DFT results

Sn2TlKBr6 [R3] was studied in r²SCAN+rVV10, where its electrons per atom (filled shells, K 3p) equals 6.0, its band centre from the valence band top (filled shells, K 3p) equals -13.01 eV, its electrons per atom (filled shells, Tl 6s) equals 2.0, its band centre from the valence band top (filled shells, Tl 6s) equals -4.06 eV, its electrons per atom (filled shells, Tl 6p) equals 0.8 and its electrons per atom (filled shells, Sn 5s) equals 1.9.

Within r²SCAN, NbCuGeSi [P4/nmm] is found to have an electrons per atom (filled shells, Nb 4d) of 4.6, a band centre from the Fermi level (filled shells, Nb 4d) of -2.93 eV, an electrons per atom (filled shells, Cu 3d) of 9.7, a band centre from the Fermi level (filled shells, Cu 3d) of -3.84 eV, an electrons per atom (filled shells, Ge 4s) of 1.3 and a band centre from the Fermi level (filled shells, Ge 4s) of -9.75 eV.

EuKO2 [P6_3/mmc] was studied in r²SCAN, where its electrons per atom (filled shells, K 3p) equals 5.9, its band centre from the valence band top (filled shells, K 3p) equals -13.57 eV, its electrons per atom (filled shells, Eu 5d) equals 1.2, its band centre from the valence band top (filled shells, Eu 5d) equals -2.73 eV, its electrons per atom (filled shells, Eu 4f) equals 6.2 and its band centre from the valence band top (filled shells, Eu 4f) equals -1.18 eV.

Within r²SCAN, LaMgZn11 [C2/m] is found to have an electrons per atom (filled shells, La 5d) of 3.5, a band centre from the Fermi level (filled shells, La 5d) of -2.05 eV, an electrons per atom (filled shells, La 4f) of 0.2, a band centre from the Fermi level (filled shells, La 4f) of -1.71 eV, an electrons per atom (filled shells, Zn 3d) of 10 and a band centre from the Fermi level (filled shells, Zn 3d) of -7.65 eV.